First-principles data

Within r²SCAN, O solute atom in the Σ9 (114)/[1-10] symmetric tilt GB of face-centred cubic Ir (1 solute atom per 1.25 nm²) (remark: not checked against measurements; the parted cell's thin grains changed as it relaxed) is found to have a free-surface segregation energy from a substitutional site in bulk Ir (negative if bound) (solute at its most stable site on either fracture surface) of -4.05 eV.
Within r²SCAN, aluminum at the coincidence-lattice interface of iridium (111) with the tantalum-terminated (0001) face of WC-type TaN (one impurity atom per 1.02 nm², near-coincidence match of 16:13 surface cells, in-plane rotation 13.9°, misfit accommodated by straining TaN 2.7% and 2.7%) (remark: not checked against measurements; an idealized interface, with no sites tried inside the TaN; the host has moments that may be an artifact; the conductor would break within itself first) is found to have a free-surface segregation energy from a substitutional site in bulk Ir (negative if bound) (solute on the Ir fracture surface) of -0.50 eV.